DFT results

D022 NbAl3 [I4/mmm], -1% biaxial strain in the (110) plane by v2-sregTM -> DOS near E_F (about ±0.2 eV) 0.157 states/eV per atom, mean Fermi speed 2.875 10⁵ m/s